{"formula": "inward diffusion of H at the stepped Ir(211) surface", "case": "the most weakly bound atom of an adsorbed layer of 15.1 H atoms/nm² (11 per cell), with the others left on the surface, from its most stable site on the surface to that up to 2.15 Å deep", "xc": "rev-vdW-DF2", "remark": "not checked against measurements; a lower route may have been missed", "overall barrier (without zero-point energy) [eV]": 1.35, "zero-point correction to the barrier [eV]": 0.01, "rate prefactor (300 °C) [s⁻¹]": 8.6e+12}
{"formula": "outward migration of atomic hydrogen at the silicon-terminated (011) surface of PtSi", "case": "axes b < a < c, the most weakly bound atom of an adsorbed layer of 10.1 H atoms/nm² (8 per cell), with the others left on the surface, from its most stable site 2.37 to 4.73 Å deep to that up to 2.37 Å deep", "xc": "r2SCAN+rVV10 on rescaled rev-vdW-DF2 geometries", "remark": "not checked against measurements", "overall barrier (without zero-point energy) [eV]": 0.26}
{"formula": "hydroxylated hexagonal La2O3(0001) (10.0 OH nm⁻²)", "case": "reaction O-H* + O-ZrCl3* → (O)2ZrCl2* + HCl (later ligand exchange; following O-H* + ZrCl4 → O-ZrCl3* + HCl; the grafted Zr is bonded to one O and two OH of the surface), surface supercell of 1.20 nm²", "xc": "RPBE//r2SCAN+rVV10", "remark": "r2SCAN+rVV10 missed its lab check on barriers; a lower path may exist; may be largely strain; other bonds change too; the path ends above the lowest product, and the step's own rise may be far lower", "overall barrier (largest rise from any state to a later one, desorption included) [eV]": 1.61}
{"formula": "GaF3(01-12) at its fivefold site", "case": "ligand transfer F* + SiCl4 → Cl* + SiFCl3, which hands Cl to a top Ga atom (originally bonded to 5 F), 2.01 nm² cell", "xc": "r2SCAN+rVV10", "remark": "this method missed its lab check on barriers; a more strongly bound state lies off this path", "overall barrier (largest rise from any state to a later one, desorption included) [eV]": 0.54}
{"formula": "diffusion of N toward the bulk at the Ni/Si-terminated NiSi(010) surface", "case": "in the b < a < c setting, the least strongly adsorbed atom of 5.2 N atoms/nm² (3 atoms/cell), the others still on the surface, from the most stable adsorbed site to the most stable site in the top 2.15 Å", "xc": "r2SCAN+rVV10 on rescaled rev-vdW-DF2 geometries", "remark": "not checked against measurements", "overall barrier (without zero-point energy) [eV]": 2.66}
{"formula": "hydroxylated (010) surface of β-Ga2O3 with terminal and bridging OH densities of 5.8 and 5.8 nm⁻², respectively", "case": "reaction O-H* + In(acac)3 → O-In(acac)2* + Hacac (first ligand exchange), surface supercell of 1.37 nm²", "xc": "rev-vdW-DF2//r2SCAN+rVV10", "remark": "r2SCAN+rVV10 missed its lab check on barriers; the saddle may be that of another motion", "overall barrier (largest rise from any state to a later one, desorption included) [eV]": 0.97}
{"formula": "Ti(0001) + 7.6 F nm⁻² (terrace)", "case": "etch step *TiF2 + *F → TiF3(g) (the Ti is an adatom, and takes F from the terrace), cell area 1.19 nm²", "xc": "RPBE//r2SCAN+rVV10", "remark": "not checked against measurements; a higher saddle may lie on the way; its electronic state is in doubt; r2SCAN+rVV10's magnetism here may be an artefact; the open-shell product is less sure", "overall barrier (largest rise from any state to a later one, desorption included) [eV]": 2.55}
{"formula": "outward diffusion of H at the Ru(10-11) surface", "case": "1.5 H atoms/nm², from its most stable site 2.15 to 4.3 Å deep to that up to 2.15 Å deep", "xc": "r2SCAN+rVV10 on rescaled rev-vdW-DF2 geometries", "remark": "the same calculation in rev-vdW-DF2 missed its lab check", "overall barrier (without zero-point energy) [eV]": 0.52}